[DFT (PBEsol)] Al2Ag2STeSe2 [C2, #5], (001)-plane biaxial strain: +1% (remark: doubtful): total (electronic + ionic) dielectric constant = 10.0
[DFT (r2SCAN)] KCsBrI [R3m, #160]: total (electronic + ionic) dielectric constant = 5.2
[DFT (PBEsol)] ThBaRb2Se4 [P2/m, #10]: total (electronic + ionic) dielectric constant = 12.2
[DFT (PBEsol)] InAsO4 [I41/a, #88]: total (electronic + ionic) dielectric constant = 16.8
[DFT (PBEsol)] Al2GaInP4 [Cm, #8], (001)-plane biaxial strain: -3%: total (electronic + ionic) dielectric constant = 11.7
[DFT (PBEsol)] monoclinic AlNbO4 [C2/m], +1% biaxial strain in the (001) plane: total (electronic + ionic) dielectric constant = 13.8 [measured: unstrained AlNbO4 (C2/m): static permittivity 12 (ceramic, at microwave frequency)]
[DFT (r2SCAN)] wolframite-type NbScO4 [P2/c, #13], uniaxially strained by +1% along [001]: total (electronic + ionic) dielectric constant = 26.0
[DFT (r2SCAN)] BaSiF6 [R-3m]: total (electronic + ionic) dielectric constant = 7.3
[DFT (PBEsol)] TaBiBa2O6 [R-3, #148] (remark: doubtful: two programs disagree under PBEsol): total (electronic + ionic) dielectric constant = 92.7
[DFT (PBEsol)] Cd5MgS4Te2 [P1, #1] (remark: doubtful): total (electronic + ionic) dielectric constant = 10.3
[DFT (PBEsol)] YCdRbBr5Cl [P1, #1]: total (electronic + ionic) dielectric constant = 7.4
[DFT (r2SCAN)] TiO2-B, uniaxially strained by +0.5% along [010]: total (electronic + ionic) dielectric constant = 30.7 [measured: unstrained TiO2 (rutile, P42/mnm): static permittivity 100 (ceramic)]